First-principles data

| crystal | space group | case | theory | remark | result | expt. |
|---|---|---|---|---|---|---|
| Cs2ZnF5 | P4/mmm | - | r²SCAN | - | formation energy -2.5 eV per atom | - |
| LaAuZn2Ge | I4mm | - | MS2 | doubtful: it includes the strain energy of another functional's geometry | formation energy -0.6 eV per atom | - |
| AgSeO3 | P2_1/m | on the lattice of AgTeO3 | WC | - | theoretical bandgap energy 0.6 eV | - |
| BaIrAs2 | R-3m | - | SevenNet-0 (machine-learned potential) | doubtful: it relaxed to a cell whose proportions differ from the given one's by over 8% | cell volume per atom 23 A^3/atom | - |
| VTiCN | R-3m | - | HSE03 | - | theoretical bandgap energy 0.0 eV | - |
| WMoRh2 | P4/mmm | - | PET-OMat-S (machine-learned potential) | - | bulk modulus K 270 GPa | - |
| TaPtGa | F-43m | - | r²SCAN | doubtful | directional harmonic mean hole mass ⟨1/mh*⟩⁻¹ 0.493 m_e | - |
| CuGaSn | F-43m | - | PBEsol | - | cell volume per atom 19 A^3/atom | - |
| Be5STe4 | R3m | - | PBEsol | - | conduction-band effective mass 0.38 m_e | - |
| WSeCl4 | P-1 | - | rVV10 | - | cell volume per atom 26 A^3/atom | - |
| Mg2IrAl3 | R-3m | - | SevenNet-l3i5 (machine-learned potential) | - | formation energy -0.5 eV per atom | - |
| Sr5MgO6 | C2/m | +3% biaxial strain in the (100) plane, other dimensions held | rigid-ion Morse (force field) | - | energy relative to the unstrained structure 14.91 meV per atom; mean in-plane normal stress in the tension-positive convention 4.701 GPa | - |
| vanadium diphosphide | C2/m | -1.6% uniaxial strain along [001] | r²SCAN | without LO-TO splitting | highest phonon wavenumber at q = 0 (without LO–TO splitting) 454 cm^-1 | - |
| CdI2-type hafnium(IV) selenide | - | -1% uniaxial strain along [0001] | PET-OMat-S+D3(BJ) (machine-learned potential) | - | energy relative to the unstrained structure 0.406 meV per atom; tension-positive uniaxial stress -0.553 GPa | - |
| sodium hydroselenide | R3m | - | MACE-MPA-0 (machine-learned potential) | - | formation energy -0.6 eV per atom | NaHSe (II, R-3m): formation enthalpy -27.8 kcal/mol, or -0.402 eV/atom |
| Sn2Ge3SiN8 | R3m | -0.75% uniaxial strain along [0001] | PBEsol | - | theoretical Eg^dir 1.589 eV | - |